| Crystal | Case | Method | Remark | Result |
|---|---|---|---|---|
| amorphous In-Zn-O with In:Zn = 1:3 | metal with a share of the trapped electrons at interstitial H (charge -1; with two electrons trapped on metals) | HSE06 ΔSCF on r²SCAN geometries | not checked against measurements; a learned potential made the glass; most sites may ionize in a larger cell; most sites include a lasting rearrangement of the glass; most sites are probably less stable than at charge +1 | intersite spread in the chemical shift of the In 3d photoelectron binding energy (1σ, restricted to the 25 sites where that atom is In) 0.25 eV |
| amorphous oxide with a metal composition of In:Ga:Zn = 2:1:2 | nearest metal to an H on metal at interstitial H (charge -1) | LAK ΔSCF on r²SCAN geometries | not checked against measurements; a learned potential made the glass; some sites aren't minima in HSE06; some sites include a lasting rearrangement of the glass; most sites probably have a lower form | intersite spread in the chemical shift of the In 3d photoelectron binding energy (1σ, restricted to the 7 sites where that atom is In) 0.21 eV |
| amorphous InGaZnO4 with a low mass density of 5.24 g cm⁻³ | metal with a share of the trapped electrons at interstitial H (charge -1; with two electrons trapped on metals) | r²SCAN ΔSCF | not checked against measurements; a learned potential made the glass; some sites may ionize in a larger cell; some sites aren't minima in HSE06; most sites include a lasting rearrangement of the glass; most sites are probably less stable than at charge +1 | intersite spread in the chemical shift of the In 3d photoelectron binding energy (1σ, restricted to the 37 sites where that atom is In) 0.38 eV |
| amorphous In-Zn-O with In:Zn = 1:1 | nearest metal to an H on metal at an O vacancy holding one H (charge +1) | r²SCAN ΔSCF | not checked against measurements; a learned potential made the glass; some sites include a lasting rearrangement of the glass | intersite spread in the chemical shift of the In 3d photoelectron binding energy (1σ, restricted to the 7 sites where that atom is In) 0.28 eV |